DFT results

polar Pca2₁ Hf<sub>0.25</sub>Zr<sub>0.75</sub>O<sub>2</sub> containing Sr on 6.25% of cation sites together with compensating O-site vacancies on 3.12% of O sites, stress-free, one quasi-random Zr23Hf7Sr2O62 cell, single domain, axis 1 the long one and 3 along the polarization as counted from fluorite
functional: r²SCAN+rVV10
remark: not checked against measurements
C<sub>11</sub>: 348 GPa
C<sub>22</sub>: 339 GPa
C<sub>33</sub>: 344 GPa
C<sub>23</sub>: 112 GPa
C<sub>13</sub>: 109 GPa
C<sub>12</sub>: 135 GPa

product complex of the gas-phase protolysis Rh(CH2CHCHCH2)Cp + HI → Rh(CH2CHCHCH2)I + CpH, singlet
functional: ωB97X-D3(BJ)
S − S(separated reactants) at 298 K and 1 bar: -159.3 J/(mol K)
overall charge on the first reactant's atoms by Hirshfeld (stockholder) partitioning: 0.29 e

amorphous InGaO_x (In/Ga = 1/5), O atom (bonded to 3 Ga at 1.81 to 1.91 Å), defect-free, quenched sample 6
functional: LAK on r²SCAN geometries
remark: such values missed their lab check; a learned potential made the glass
oxygen-17 quadrupolar coupling C_Q: 4.54 MHz

β-gallia [C2/m], O vacancy paired with Li at the Ga position (VO–LiGa), on the Ga site with 4 O neighbours at a mean 1.84 Å and the O site with 3 Ga neighbours at a mean 1.91 Å, net spin 1 μB at charge +1 and 0 μB at charge 0
functional: HISS
remark: the host also self-traps holes; such barriers missed their lab check, and real ones can be far lower
E<sub>b</sub> (Marcus), hole capture, q = 0: 0.00 eV

zirconium (Zr) [P6<sub>3</sub>/mmc], B–vacancy complex, B next to 6 Zr
functional: r²SCAN
q<sub>Bader</sub>(B): -2.18 e
V<sub>Bader</sub>(B): 16.5 Å3

HZO (HfZrO<sub>4</sub>) [Pc], W at the Hf position (WHf), polar orthorhombic phase, Hf and Zr in alternate (001) planes, charge -2, spin 1, about C1 symmetry, nucleus: Zr with 7 O at 2.06 to 2.33 Å and 1 W at 2.87 Å, 2.87 Å from the atom with the most spin
functional: HSE
remark: this charge is never the stable one
Voronoi spin population of the atom: -0.099 electrons
s-projected spin magnetization within the atom's PAW sphere: -0.011 electrons
integrated p spin density inside the atomic PAW sphere: -0.001 electrons
d-projected spin magnetization within the atom's PAW sphere: -0.070 electrons

diamond cubic Si [Fd-3m], Au on Si's site next to Se on Si's site, charge 0, spin 1/2, about Cs symmetry, nucleus: Se with 3 Si at 2.42 Å and 1 Au at 2.76 Å, part of the defect, 2.76 Å from the atom with the most spin
functional: r²SCAN on HSE06 geometries
remark: sensitive to the k-mesh
Voronoi spin population of the atom: 0.009 electrons

SiO<sub>2</sub> (amorphous, ordinary density, from bond switching), reaction Si-O + H2 → Si-H + H-O of one molecule with one Si-O bond, lowest found in a search over such bonds
functional: PBE0-D3(BJ) on r²SCAN+rVV10 geometries
remark: barely checked against measurements; the glass is a bond-switching model; probably about 0.2 eV too low, to judge by coupled cluster on molecules; the attacked bond doesn't fully break
transition state energy E<sub>TS</sub> (referenced to the free gas and pristine glass): 1.81 eV

reactant complex of the gas-phase oxidative addition Rh(hfac)(CO)2 + N2H4 → Rh(hfac)(NH2)2(CO)2, singlet; hfac: hexafluoroacetylacetonate
functional: ωB97X-D3(BJ)
scissile N–N bond distance: 1.43 Å
Mayer bond index of the scissile N–N bond: 1.07
Rh–N distance for the shorter bond formed in the reaction: 2.12 Å
bond order from Mayer analysis of the shorter Rh–N bond formed on going from reactants to products: 0.46
internuclear distance R(Rh–N) for the longer bond formed on going from reactants to products: 3.01 Å
MBO of the longer Rh–N bond formed by the reaction: 0.02

amorphous GaZnO_x (Ga/Zn = 5/1), O atom (bonded to 2 Ga and 1 Zn at 1.82 to 2.05 Å), defect-free, quenched sample 4
functional: LAK on r²SCAN geometries
remark: such values missed their lab check; a learned potential made the glass
oxygen-17 quadrupolar coupling C_Q: 5.20 MHz

hydrogenated amorphous SiC with 42 atomic percent hydrogen (simulated as Si<sub>40</sub>C<sub>44</sub>H<sub>60</sub>), reaction Si-C + H2S → Si-SH + H-C of one molecule with one Si-C bond, at one 1.9 Å bond picked for a low transition state, with the attacked Si bonded to 4 C, and the leaving C to 4 Si at angles of 84°, 104° and 136° to the bond, in the product
functional: r²SCAN+rVV10
remark: the glass is a bond-switching model
q<sub>Bader</sub>(attacked Si): 2.69 e
Bader charge of the leaving carbon: -2.08 e
Bader charge on the S atom of the molecule: -0.57 e
transferred-H Bader charge: -0.01 e

ZrSiO<sub>4</sub> in the amorphous state, one H2 molecule
functional: rev-vdW-DF2 on r²SCAN+rVV10 geometries
remark: not checked against measurements; a learned potential made the glass
median percolation barrier for permeation through 5 glass cells, each measured from the free gas: 0.96 eV
median E<sub>a</sub> for diffusion (highest transition state on the easiest route through the glass vs. the most stable site, n = 5 cells): 1.09 eV